With GLLB-SC, we obtain for C₂₈H₂₆Si₂ [P-1, No. 2] a CBM effective mass of 5.11 mₑ.

With r2SCAN, we obtain for La₂OSeF₂ [R-3m, No. 166] (pressurized to 16 GPa) a CBM effective mass of 1.31 mₑ.

With HSE06, we obtain for LaYNa₂Te₄ [P2/m, No. 10] (remark: doubtful) a CBM effective mass of 0.44 mₑ.

Experimentally, unstrained ZnSe (F-43m) has an electron mass of 0.16 m_e (298 K, density-of-states). Calculations on wurtzite zinc monoselenide (uniaxial strain ∥ [1-100]: -1.5%) with optB88-vdW yield a CBM effective mass of 0.09 mₑ.

With HSE06+D3, we obtain for C₂₀H₁₇ClN₂O₄ [P1, No. 1] (pressurized to 8 GPa) (remark: doubtful) a CBM effective mass of 2.90 mₑ.

With PBEsol, we obtain for β-berlinite (aluminium orthophosphate) a CBM effective mass of 0.54 mₑ.

With PBEsol, we obtain for Ag3P11 [Cm] (at 4.5 GPa) a CBM effective mass of 0.42 mₑ.

With rVV10, we obtain for CTe₂ (carbon ditelluride) [Pbcn, No. 60] (ε_biax = +1.6% in the (001) plane, all other strains zero) (remark: doubtful) a CBM effective mass of 0.66 mₑ.